DFT results

Calculations on an O atom (bonded to 3 Ga; 2.73 Å from the defect) at an O vacancy holding one H (charge -1; as H on metal; the missing O was bonded to 3 Ga; nearest metals Ga at 1.9 Å, Ga at 1.9 Å, Ga at 2.0 Å, Ga at 2.6 Å and Ga at 3.2 Å) in Ga2O3 in the amorphous state with LAK on r2SCAN geometries (remark: such values missed their lab check; a learned potential made the glass; metals trap two of the electrons) yield a ¹⁷O QCC (C_Q) of 4.72 MHz.